DFT results

| crystal | symmetry | system | functional | remark | result |
|---|---|---|---|---|---|
| In2PAs | P3m1, #156 | +2.4% biaxial strain in the (0001) plane, other dimensions held | OFR2 | doubtful: the gap is so narrow that the bands may be crossed or inverted | computed direct gap Eg,dir 0.097 eV |
| AuNa4I2Cl | P2/m, #10 | - | HISS | - | computed direct gap Eg,dir 3.024 eV |
| Zn4CdMgTe6 | P3m1, #156 | - | HSE06 | - | computed direct gap Eg,dir 1.885 eV |
| In2ScN3 | P3m1, #156 | - | HSE06 | - | computed direct gap Eg,dir 1.649 eV |
| GeAsSe | Pnna | -1.5% biaxial strain in the (001) plane | r²SCAN+D3(BJ) | - | computed direct gap Eg,dir 2.051 eV |
| SrCsSb | P4/nmm, #129 | - | HSE06 | - | computed direct gap Eg,dir 1.987 eV; directional harmonic mean hole mass ⟨1/mh*⟩⁻¹ 1.032 m_e |
| Al2Cd2Se5 | P-3m1, #164 | - | DD-r²SCANH | - | computed direct gap Eg,dir 1.867 eV |
| ScGe2InSeS4 | Cm, #8 | - | mTASK | - | computed direct gap Eg,dir 1.419 eV |
| LiCa4B3N6 | Im-3m | - | BEEF-vdW | - | computed direct gap Eg,dir 3.124 eV |
| MgSrBaTe3 | Cmcm, #63 | on the lattice of BaCaMgTe3 | optB88-vdW | - | computed direct gap Eg,dir 1.638 eV |
| SnGe2SiSe8 | P-4, #81 | - | LAK | - | computed direct gap Eg,dir 2.059 eV |
| Cu3TlO2 | P2, #3 | - | PBEsol | doubtful: the gap is so narrow that the bands may be crossed or inverted | computed direct gap Eg,dir 0.032 eV |